Computed values

Crystal; System; Theory; Remark; Result
gaseous LuMe2; name: dimethyllutetium; binary-encounter-Bethe (BEB) theory on G0W0 levels//ωB97X-D3(BJ); not checked against measurements; "total electron-impact ionization cross section at 50 eV 12.1 Å²; total electron-impact ionization cross section at 70 eV 12.5 Å²; total electron-impact ionization cross section at 100 eV 12.1 Å²; total electron-impact ionization cross section at 200 eV 9.73 Å²; total electron-impact ionization cross section at 500 eV 6.13 Å²; total electron-impact ionization cross section at 1000 eV 3.99 Å²"
a-In–Ga–Zn–O with cation ratio In:Ga:Zn = 1:1:2; "Zn atom (bonded to 4 O; 3.72 Å from the defect) at an O vacancy (charge +2; the missing O was bonded to 1 Ga and 3 Zn; nearest metals Zn at 2.2 Å, Zn at 2.3 Å, Zn at 2.3 Å, Ga at 2.7 Å and Zn at 3.2 Å)"; LAK on r2SCAN geometries; "such values missed their lab check; a learned potential made the glass"; ⁶⁷Zn quadrupolar coupling constant C_Q 12.4 MHz
a-In–Ga–Zn–O with cation ratio In:Ga:Zn = 3:1:1; "O atom (bonded to 2 In and 1 Zn; 3.44 Å from the defect) at interstitial H (charge +1; as a hydroxyl; nearest metals Ga at 2.4 Å, In at 2.6 Å, In at 2.7 Å, Zn at 2.8 Å and In at 3.0 Å)"; r2SCAN meta-GGA; "not checked against measurements; a learned potential made the glass; without the cell's charged background, about 0.2 eV higher per unit of positive charge; with the core hole its sign may differ"; "initial-state O 1s core-level binding energy shift relative to the O average in the defect-free film -0.10 eV; initial-state ΔBE(O 1s) vs. the same atom without the defect 0.05 eV"
bare GaAs(110) surface; "C atom (bonded to 3 H and N; one of 8 alike) of intact adsorbed Hf(NMe2)4, adsorbed at an areal density of 0.74/nm²"; PBEsol ΔSCF on r2SCAN+rVV10 geometries; its lab check passed, but had no case like this; C 1s binding energy (referenced to the vacuum level of the adsorbate-free surface, calibrated to one measured line) 290.68 eV